{"formula": "MgLiVO4", "sg": "Cmcm", "case": "at 10 GPa", "xc": "vdW-DF2", "remark": "without LO-TO splitting", "highest-frequency Γ mode without LO–TO splitting [cm^-1]": 897}